| formula | system | theory | remark | CBM depth below vacuum [eV] |
|---|---|---|---|---|
| SSeZr | 2D sheet, parallel bilayer, S-on-Zr stacking | LDA | doubtful | 5.65 |
| tin disulfide (SnS2) | 2D sheet, parallel bilayer, S-on-Sn stacking | HSE06 | - | 5.15 |
| PtSSe | 2D sheet, parallel bilayer, Se-on-Pt stacking | PBE+D3(BJ) | doubtful | 5.30 |
| lead chloride (PbCl2) | 2D sheet, two stacked monolayers, same orientation, chlorine above deeper-lying chlorine | PBEsol | - | 4.42 |